Simulation summary

## Ag1 O3 Pd1 [Cmmm, No. 65], C dopant on an O site (C_O) (3-fold site), 1/18 substitution
DFT-HSE06 results
substitution energy: 3.39 eV

## Hf3 N8 Sc5 [R-3m, No. 166], B dopant on a N site (B_N) (next to 3 Hf and 3 Sc), 1/16 substitution
DFT-PBEsol results
DOS near E_F (about ±0.4 eV): 0.170 states/eV per atom

## Co1 Fe5 Ti7 [Cm, No. 8]
DFT-PBEsol results
DOS near E_F (about ±0.4 eV): 1.159 states/eV per atom
DOS spin polarization near E_F: -8.06 %
max. atomic spin moment m_s: 1.247 μB
energy of mixing ΔE_mix (reference states: Ti7Co6 and Ti7Fe6, both in space group R-3m): 8.398 meV atom⁻¹

## Fe4 Hf1 Ta1 [F-43m, No. 216], neutral Ta-on-Fe antisite (Ta_Fe), 24-atom supercell
DFT-r2SCAN results
DOS near E_F (about ±0.4 eV): 0.716 states/eV per atom
DOS spin polarization near E_F: 8.15 %
net spin magnetic moment per cell: 27.05 μB
max. atomic spin moment m_s: 2.364 μB